Computed values

| crystal | symmetry | case | theory | remark | result |
|---|---|---|---|---|---|
| gas-phase dissociative ionization e⁻ + GeCl4(NMe3) → GeCl3(NMe3) + Cl⁺ + 2 e⁻ | - | - | ωB97M-V//ωB97X-D3(BJ) | not checked against measurements | thermochemical threshold at 0 K 16.25 eV |
| β-Ga2O3 (C2/m) with H on 2.78% of the O sites (1.6×10²¹ cm⁻³) | - | periodic array of neutral dopants, site beside 3 Ga (1 of them tetrahedral), at the undoped r2SCAN lattice, site symmetry m, no spin-orbit coupling | DFT (r2SCAN) | not checked against measurements; another form is close in energy, and other methods may prefer it | VBM energy of the doped crystal relative to the pristine VBM, after alignment at the host cores -0.049 eV; Bloch character retained by the valence band edge 90 %; H character at the top of the valence band 0.0 %; shift of the conduction band minimum on doping, referenced to the host atomic cores 0.172 eV; Bloch character retained by the conduction band edge 93 %; proportion of the CBM wavefunction residing on H 1.8 % |
| alpha-alumina | R-3c, No. 167 | Cl_O–H_i, charge 0, atom: Al with 1 H at 1.54 Å, 4 O at 1.79 to 2.30 Å and 1 Cl at 2.38 Å, 1.5 Å from the defect | PBEsol ΔSCF on r2SCAN geometries | such values missed their lab check, which had only other elements | Al 2p core-level shift relative to the perfect crystal -0.30 eV |
| a-InGaZnO (In:Ga:Zn = 1:3:2) | - | O atom (bonded to 2 Ga and 1 Zn; 2.83 Å from the defect) at an O vacancy holding one H (charge -1; as H on metal; the missing O was bonded to 3 Ga; nearest metals Ga at 1.6 Å, Ga at 1.8 Å, Ga at 2.1 Å, Ga at 3.4 Å and Ga at 3.6 Å) | LAK on r2SCAN geometries | such values missed their lab check; a learned potential made the glass; metals trap two of the electrons, and in HSE06 such forms are almost never as stable as charge +1 | NQCC C_Q for ¹⁷O 4.38 MHz |
| isolated neutral La–Hg atom pair | - | lowest electronic state found, unrestricted calculation | scalar-relativistic r2SCAN | - | net number of unpaired electrons at 1.6 Å 1; net number of unpaired electrons at 1.8 Å 3; net number of unpaired electrons at 2 Å 3; net number of unpaired electrons at 2.2 Å 3; net number of unpaired electrons at 2.4 Å 3; net number of unpaired electrons at 2.6 Å 3 |
| diamond-cubic germanium | - | W_Ge, defect conc. 1E20/cm³, zero charge, 2 unpaired e⁻ | r2SCAN + T-matrix and Boltzmann transport | this method missed its lab check; leaves out scattering by the defect's spin or reorientation | mean phonon-defect scattering rate at 0.5 THz (force-constant perturbation only) 0.031 ns⁻¹; mean phonon-defect scattering rate at 1 THz (force-constant perturbation only) 0.58 ns⁻¹; mean phonon-defect scattering rate at 1.5 THz (force-constant perturbation only) 4.4 ns⁻¹; mean phonon-defect scattering rate at 2 THz (force-constant perturbation only) 50 ns⁻¹; mean phonon-defect scattering rate at 3 THz (force-constant perturbation only) 42 ns⁻¹; mean phonon-defect scattering rate at 4 THz (force-constant perturbation only) 8.2 ns⁻¹ |
| a-InGaZnO4 (low density, 5.24 g/cc) | - | O atom (bonded to 2 In and 1 Ga; to 3 In and 1 Ga without the defect; 3.40 Å from the defect) at an O vacancy (charge +2; the missing O was bonded to 1 In, 2 Ga and 1 Zn; nearest metals Ga at 1.9 Å, Ga at 2.0 Å, Zn at 2.1 Å, In at 2.5 Å and Zn at 3.7 Å) | DFT (r2SCAN) | not checked against measurements; a learned potential made the glass; includes a lasting rearrangement of the glass; without the cell's charged background, about 0.2 eV higher per unit of positive charge; with the core hole its sign may differ | initial-state O 1s binding energy relative to the average for oxygen in the defect-free film 0.27 eV; defect-induced initial-state shift in the O 1s binding energy of the same atom 0.17 eV |
| a 4-layer stack of InSe in AbbA BccB CaaC AbbA stacking | - | sites lettered from the bottom, anions in capitals, doped by two symmetric gates, carriers at 300 K, atoms held fixed | rev-vdW-DF2 with spin-orbit coupling | not checked against measurements | fraction of free carriers localised on layer 3 from the bottom at an electron concentration of 1×10¹³ cm⁻² 0.27; fraction of free carriers localised on layer 4 from the bottom at an electron concentration of 1×10¹³ cm⁻² 0.24; fraction of free carriers localised on layer 1 from the bottom at an electron concentration of 3×10¹³ cm⁻² 0.25; fraction of free carriers localised on layer 2 from the bottom at an electron concentration of 3×10¹³ cm⁻² 0.24; fraction of free carriers localised on layer 3 from the bottom at an electron concentration of 3×10¹³ cm⁻² 0.25; fraction of free carriers localised on layer 4 from the bottom at an electron concentration of 3×10¹³ cm⁻² 0.26 |
| wurtzite AlN alloyed with Y at 25% of the cation sites | - | zero stress, one Al36Y12N48 special quasirandom structure (SQS) | DFT-PBEsol | the same calculation in r2SCAN+rVV10 missed its lab check | ion-clamped dielectric constant perpendicular to c 5.42; ion-clamped dielectric constant parallel to c 5.54 |
| diffusion of the interstitial H along the Σ19 (331)[1-10] symmetric tilt grain boundary in diamond-cubic Si | - | with charge 0 | DD-PBE0 | not checked against measurements | activation energy for migration along [11-6] 0.63 eV |
| gas-phase dissociation Si2H5(NiPr2)⁺ → SiH3SiHN(CH(CH3)2)2 + H⁺ | - | parent molecule: (diisopropylamino)disilane | ωB97M-V//ωB97X-D3(BJ) | not checked against measurements | dissociation energy at 0 K 9.60 eV |
| unsupported (001) nanosheet comprising 6 cationic layers of orthorhombic Pca21-ZrO2 | - | pristine surfaces, polar along [001], lateral lattice parameters relaxed, initial cell areas, faces identified by the initial polarization | one-shot HSE06 on r2SCAN+rVV10 orbitals and geometries | not checked against measurements | bulk energy difference ΔE, parent phase minus monoclinic (P21/c) phase 62.4 meV per cation |
| a-InGaZnO (In:Ga:Zn = 1:3:6) | - | H atom (neighbours Ga at 1.58 Å (which has 3 O), Zn at 2.02 Å (3 O), Zn at 2.12 Å (4 O); nearest O at 2.38 and 2.72 Å) at an O vacancy holding one H (charge 0; as H on metal; the missing O was bonded to 1 Ga and 3 Zn; nearest metals Ga at 1.8 Å, Zn at 2.0 Å, Zn at 2.0 Å, Zn at 2.6 Å and In at 3.3 Å) | DFT (r2SCAN) | not checked against measurements; a learned potential made the glass; this form is never the stable one in HSE06 | ¹H a_iso 3.1 MHz; ¹H HFCC (smallest-magnitude principal component) 2.0 MHz; principal value of A(¹H) with the second-largest magnitude 2.2 MHz; ¹H HFCC (largest-magnitude principal component) 5.1 MHz |
| the reactant complex of the gas-phase abstraction Zn(C2H5)2 + H → Zn(C2H4)(C2H5) + H2 | - | doublet | ωB97X-D3(BJ) | - | scissile C–H bond distance 1.10 Å; Mayer bond order for the carbon–hydrogen bond that undergoes cleavage in the reaction 0.96; H–H distance (bond formed in the reaction) 3.02 Å; H–H Mayer bond order (bond formed in the reaction) 0.00 |
| gas-phase reaction Zn(C2H5)(acac) → Zn(C2H5) + acac | - | acac: acetylacetonate | a collision-limit estimate on PBE0-D3(BJ) with Lindemann falloff | not checked against measurements | log10 of the upper-bound rate coefficient in s⁻¹ (300 °C, 100 Pa N2 buffer gas) -15.4 |
| gaseous SiHF2I | - | name: difluoroiodosilane | binary-encounter-Bethe (BEB) theory on Hartree-Fock orbitals with an ωB97M-V threshold | not checked against measurements | electron-impact ionization rate constant (Maxwellian EEDF, T_e = 2 eV) 2.9e-16 m³/s; electron-impact ionization rate constant (Maxwellian EEDF, T_e = 3 eV) 2.3e-15 m³/s; electron-impact ionization rate constant (Maxwellian EEDF, T_e = 5 eV) 1.4e-14 m³/s; electron-impact ionization rate constant (Maxwellian EEDF, T_e = 10 eV) 6.7e-14 m³/s |